Simulation summary

At the r2SCAN level, a substitutional tellurium impurity at the selenium site (Te_Se) (next to 1 Y) in InYBa2Se5 (P2_1, no. 4) (1 in every 20 substituted) shows a substitution energy E_sub of 0.87 eV.